{"formula": "an O vacancy near the interface of Hf0.5Zr0.5O2/SiO2 on Si(001)", "case": "0.6 Å into the amorphous SiO2 from interface 2, the first interface of SiO2 with Hf0.5Zr0.5O2, at a site bonded to 2 Si", "xc": "HSE06", "remark": "one site in one model", "net spin moment of the cell at charge 0 [Bohr magnetons]": 0.00, "R_min(Si-Si) across the vacancy (charge 0) [Å]": 2.40}